DFT results

GeSiAs2 (P2/m, monoclinic) / r²SCAN / high-frequency dielectric constant ε∞ (r2SCAN): 6.96
Ag4CdP12 (P21/c, monoclinic) / r²SCAN / high-frequency dielectric constant ε∞ (r2SCAN): 12.14
InPSe2S2 (C2, monoclinic) / r²SCAN / high-frequency dielectric constant ε∞ (r2SCAN): 5.95
W3MoS8 (P-6m2, hexagonal) / r²SCAN / high-frequency dielectric constant ε∞ (r2SCAN): 10.92
InSnTaO6 (P42nm, tetragonal) / r²SCAN / high-frequency dielectric constant ε∞ (r2SCAN): 4.47
γ-SeO2 (Pmc21, orthorhombic) / r²SCAN / high-frequency dielectric constant ε∞ (r2SCAN): 3.98
LiBa3CeMgCd4As7 (R3m, rhombohedral) / r²SCAN / high-frequency dielectric constant ε∞ (r2SCAN): 11.54
chalcopyrite ZnSnP2 (I-42d, tetragonal) / r²SCAN / high-frequency dielectric constant ε∞ (r2SCAN): 10.56 [expt.: electronic permittivity 8.08 (chalcopyrite, 300 K)]
CdI (R3m, rhombohedral) / r²SCAN / high-frequency dielectric constant ε∞ (r2SCAN): 5.19
ZrGeO4 (I41/amd, tetragonal) / r²SCAN / high-frequency dielectric constant ε∞ (r2SCAN): 4.16
BeAl2SiN4 (I-42m, tetragonal) / r²SCAN / high-frequency dielectric constant ε∞ (r2SCAN): 4.26
tetragonal perovskite TiSnO3 / r²SCAN / high-frequency dielectric constant ε∞ (r2SCAN): 6.12
BeWSiO6 (P312, trigonal) / r²SCAN / high-frequency dielectric constant ε∞ (r2SCAN): 5.47
Ca7Pb6La2Ge6Si3O34 (Pm, monoclinic) / r²SCAN / high-frequency dielectric constant ε∞ (r2SCAN): 3.60
KIO3 (R3c, rhombohedral) / r²SCAN / high-frequency dielectric constant ε∞ (r2SCAN): 3.29
TlAgI2 (I4/mcm, tetragonal) / r²SCAN / high-frequency dielectric constant ε∞ (r2SCAN): 6.10
MgGa2Te4 (R-3m, rhombohedral) / r²SCAN / high-frequency dielectric constant ε∞ (r2SCAN): 8.84
Zr(CN2)2 (Pbcn, orthorhombic) / r²SCAN / high-frequency dielectric constant ε∞ (r2SCAN): 4.76
Rb2SnTe4 (P21/c, monoclinic) / r²SCAN / high-frequency dielectric constant ε∞ (r2SCAN): 6.28
GaAl(BO3)2 (R-3, rhombohedral) / r²SCAN / high-frequency dielectric constant ε∞ (r2SCAN): 3.25
Nb3TeIBr3Cl3 (Cm, monoclinic) / r²SCAN / high-frequency dielectric constant ε∞ (r2SCAN): 6.41
BiAl2S4 (P4/nnc, tetragonal) / r²SCAN / high-frequency dielectric constant ε∞ (r2SCAN): 5.72
CsGaBr4 (Pnma, orthorhombic) / r²SCAN / high-frequency dielectric constant ε∞ (r2SCAN): 2.78
ZnSiAs2 (P-4m2) / r²SCAN / high-frequency dielectric constant ε∞ (r2SCAN): 11.47 [expt.: ZnSiAs2 (I-42d): electronic permittivity 10.475 (along c)]